Simulation summary

α-cristobalite SiO2(101) with 4.9 single silanols per nm², reaction O-W(NtBu)2(NMe2)* + H2S → O-W(NtBu)2(SH)* + HNMe2 (co-reactant's ligand exchange; following O-H* + W(NtBu)2(NMe2)2 → O-W(NtBu)2(NMe2)* + HNMe2; the grafted W is bonded to one O of the surface), 1.63 nm² cell by r2SCAN+rVV10 (remark: not checked against measurements) → adsorption energy prior to reaction (negative values indicate binding) -0.51 eV, E(separated products) − E(separated reactants) -0.06 eV, E(adsorbed products before desorption) − E(separated reactants) -0.86 eV, energy of desorption of the volatile reaction product 0.80 eV